DFT results

Formula  Space group  Theory  Electron density-of-states effective mass [m_0]  N_C (300 K) [cm^-3]  E(next same-spin CB) − E(lowest CB) [eV]  Effective mass (holes) [m_0]  Hole density-of-states effective mass [m_0]  Effective density of states in the valence band at 300 K [cm^-3]
FeLiO₆Tb₂  R3̄, #148  r2SCAN+U  7.7  5.3e+20  0.06  1.4  1.6  5.3e+19